Compound & Symmetry & Functional & Mixing enthalpy with respect to I4/mmm Sc2Cd and I4/mmm Sc2Ag [meV/atom] \\
\hline
Sc4CdAg & Cmmm & MACE-MPA-0 (machine-learned potential) & 10.46 \\